At the r²SCAN+D3(BJ) level, Li substituting for Ta (site 2 of 2) in 4Hb-TaS2 [P63/mmc] (1 in 12) shows a unit cell dimension a of 3.364 Å, a c lattice constant of 23.47 Å, an average nearest-neighbor distance at the 6-coordinate dopant site of 2.564 Å and a per-atom volume change ΔV/V0 of 0.052 %.
According to r²SCAN+D3(BJ)-ATM, Sr2Ca3Zn2 [C2/m, no. 12] has a mean atomic volume of 36 Å^3/atom.
At the v2-sregTM level, the (001) face of Mg4In4Sn [I4/mmm, no. 139] (film thickness 6.6 Å) (remark: doubtful) shows an average DOS within approximately ±0.2 eV of the Fermi level of 0.522 states/eV per atom.
At the r2SCAN level, Hf-site Y (Y_Hf) (12-fold site) in Hf5Te4 [I4/m, no. 87] (6.67% Y doping) shows an average DOS within approximately ±0.4 eV of the Fermi level of 0.571 states/eV per atom.
According to PBEsol, Au5Cu4 [I4/mmm, no. 139] has a formation energy from the elements of 0.0 eV atom⁻¹.
At the LDA level, the (010) face of Sr2AlGeP [P2_1/m, no. 11] (film thickness 12.7 Å) shows an electron affinity χ of 2.9 eV.
At the LAK level, the neutral Zn vacancy (V_Zn) in MgBeZn2O4 [I-42m, no. 121] (supercell of 40 atoms) shows a total magnetic moment per cell of 2 μB and a highest spin moment of any atom of 0.308 μB.
At the HSE06 level, ordered YSc4Al0.5Ga0.5N6 [Cm, no. 8] shows a calculated density of 4.871 g cm⁻³, a mean distance to the closest neighbouring atom of 2.227 Å, a unit cell dimension a of 31.50 Å, a lattice parameter b of 3.191 Å, a c lattice constant of 5.528 Å and a lattice parameter β (conventional cell) of 100.1 degrees.
At the PBEsol level, a (001) surface slab of YbPdZn (approximately 8 Å thick, with Ce on the outermost Yb sites) (remark: doubtful) shows an average DOS within approximately ±0.2 eV of the Fermi level of 2.522 states/eV per atom.
According to WC, Sr-site Rb (Rb_Sr) (5-fold site) in Sr3Sn2O7 [Cmcm, no. 63] (sublattice concentration 1/6) (remark: doubtful: it includes the strain energy of another functional's geometry) has a substitution energy of 5.0 eV.
At the optB88-vdW level, the neutral Ag vacancy (V_Ag) in MgLaAgSi2 [I-4m2, no. 119] (supercell size: 25 atoms, reference: pure elements) (remark: doubtful: it includes the strain energy of another functional's geometry) shows a ΔEf of 1.1 eV.
At the rev-vdW-DF2 level, Ga substituting for Mo in A15 Mo3Sn [Pm-3n] (1 in 24) shows an average DOS within approximately ±0.4 eV of the Fermi level of 0.586 states/eV per atom.
According to LDA, MnFe7 [Cmmm, no. 65] has a net magnetic moment μ of 2.0 Bohr magnetons per atom.
At the HSE06 level, LaPdGeP [P4/nmm] shows an average DOS within approximately ±0.2 eV of the Fermi level of 0.373 states/eV per atom.
According to HSE06, Ge-site Sb (Sb_Ge) (site 1 of 5) in Sn3Si5C3Ge5 [Pm, no. 6] (sublattice concentration 1/10) has an average DOS within approximately ±0.4 eV of the Fermi level of 0.107 states/eV per atom.
At the HSE06 level, a neutral Sc-on-Sr antisite defect (Sc_Sr) in BaSr2Sc2O6 [I4/mmm, no. 139] (supercell of 33 atoms) (remark: doubtful) shows a total magnetic moment per cell of 0.000 μB and a highest spin moment of any atom of 0.035 μB.
According to r2SCAN, a neutral C interstitial in CaRhAl11 [P-1] (26-atom cell) has an average DOS within approximately ±0.4 eV of the Fermi level of 0.335 states/eV per atom.
At the HSE06 level, N-site S (S_N) in Zr2TiMo3N6 [P312, no. 149] (sublattice concentration 1/18) (remark: doubtful: the cells may differ in a second way, such as a distortion that only some of them made, so their differences needn't come from the stated change) shows an average DOS within approximately ±0.4 eV of the Fermi level of 0.216 states/eV per atom.
At the HISS level, the (100) face of YAu2Ga2 [P4/nmm, no. 129] (film thickness 10.6 Å) shows an average DOS within approximately ±0.2 eV of the Fermi level of 0.393 states/eV per atom.
At the HSE12 level, the (110) face of Zr2Ru3PdSi3 [Amm2, no. 38] (film thickness 5.3 Å) (remark: doubtful: it includes the strain energy of another functional's geometry) shows a surface energy per unit area of 2.2 J/m².
According to PBEsol, BaPtSn3 [Fmm2] has a K0 of 70 GPa.
At the PBEsol level, Fe6Co2Pd3Ni [P4mm] shows a K0 of 200 GPa.
According to MACE-MPA-0 (machine-learned potential), Ti4SnBiN2 [P-6m2, no. 187] has a lowest zone-center optical phonon frequency (negative if imaginary) of 52.99 cm-1.
At the GAM level, Cs2NbSeCl5 [I4mm, no. 107] shows an electron band mass of 2.80 mₑ.
According to PBEsol+SOC, the (100) surface of CeRuSiH [P4/nmm] (8.3 Å film) has an average DOS within approximately ±0.2 eV of the Fermi level of 1.702 states/eV per atom, a highest spin moment of any atom of 0.268 μB and a maximum on-site orbital magnetic moment (absolute value) of 0.206 μB.
At the HSE03 level, the (100) face of CrPd8 [I4/mmm, no. 139] (film thickness 8.2 Å) (remark: not the ground state; doubtful) shows a work function of 4.6 eV.
At the HSE03 level, the (100) face of ZnSe [Pmmn, no. 59] (film thickness 6.0 Å) shows an electron affinity χ of 3.7 eV. Experiment gives ZnSe (F-43m) an electron affinity of 4.09 eV (300 K).
According to PBEsol, Ga4Al2P3As3 [P-4m2, no. 115] has a formation energy from the elements of -0.4 eV atom⁻¹.
According to HISS, the (010) face of Ba4Sr2Ca3 [C2/m, no. 12] (film thickness 4.7 Å) has a work function of 2.4 eV.
At the r²SCAN+rVV10 level, the (110) face of Zr5Ru4Ni [P4/mmm, no. 123] (film thickness 6.8 Å) (remark: doubtful: it includes the strain energy of another functional's geometry) shows a surface energy per unit area of 2.4 J/m².
According to r2SCAN, the (110) face of Mg3La4Ge [P4/mmm, no. 123] (film thickness 13.9 Å) has a mean distance to the closest neighbouring atom of 3.260 Å, a slab thickness between the outermost nuclei of 11.39 Å and a minimum nearest-neighbour distance of 2.992 Å.
At the r2SCAN level, the (100) face of Cu2NiAsS4 [I-42m, no. 121] (film thickness 7.8 Å) shows a mean distance to the closest neighbouring atom of 2.213 Å, a slab thickness between the outermost nuclei of 7.881 Å and a minimum nearest-neighbour distance of 2.145 Å.